Calculations on Al2H3P3O9 (P6_3/m) with DFT-PBE yield an electron effective mass of 0.93 electron masses.
With r2SCAN+rVV10, we obtain for In4Se3S (P3m1) an electron effective mass of 0.13 electron masses.
With DFT-PBEsol, we obtain for monoclinic potassium hexachlorostannate ((010) in-plane biaxial strain of +2.4%) an electron effective mass of 0.76 electron masses.
Calculations on AlGa7P8 (P-4m2) ((001) in-plane biaxial strain of -2.4%) with DFT-PBEsol yield an electron effective mass of 0.32 electron masses.